When gaseous Te(NHMe)(NEtMe)⁻ (doublet, anion of: (ethylmethylamido)(methylamido)tellurium) is calculated with ωB97X-D3(BJ), the shortest centre–ligand Te–N bond distance is 2.195 Å, the longest Te(center)–N(ligand) distance is 2.238 Å and the N-Te-N bond angle is 153 degrees.